{"compound": "the gas-phase dissociative electron attachment e⁻ + CrO2Cl(NH2) → CrO2Cl⁻ + NH2", "method": "CCSD(T)//ωB97X-D3(BJ)", "remark": "not checked against measurements; some of this molecule's thresholds have a large triples correction", "thermochemical reaction threshold ΔE(0 K) [eV]": -0.02}
{"compound": "gas-phase dissociative ionization e⁻ + VO(OiPr) → VO + OiPr⁺ (rearranged) + 2 e⁻", "method": "r2SCAN-D4//ωB97X-D3(BJ)", "remark": "not checked against measurements", "thermochemical reaction threshold ΔE(0 K) [eV]": 9.47}
{"compound": "the gas-phase ion-pair formation e⁻ + CrO2H(OiPr) → CrO2(OiPr)⁺ (rearranged) + H⁻ + e⁻", "method": "ωB97M-V//ωB97X-D3(BJ)", "remark": "not checked against measurements", "thermochemical reaction threshold ΔE(0 K) [eV]": 9.65}
{"compound": "the gas-phase dissociative electron attachment e⁻ + GeCl3(OMe) → GeCl3⁻ + OCH3", "method": "ωB97M-V//ωB97X-D3(BJ)", "remark": "not checked against measurements", "thermochemical reaction threshold ΔE(0 K) [eV]": -0.30}